α-cristobalite SiO2(101) with 4.9 single silanols per nm², band of the O-H stretch of OH bonded to Hf (the 3rd highest in wavenumber of 3 such; one mode per cell) at the reacting site before the step Hf-O-H* + AlMe3 → Hf-O-AlMe2* + CH4 (earlier: HfCl4 binds at O-H and loses Cl as HCl, then H2O replaces the grafted group's Cl with OH, releasing HCl (three times)), 1.6 nm² cell by DFT (PBEsol) → bond length averaged over the stretching bonds 0.973 Å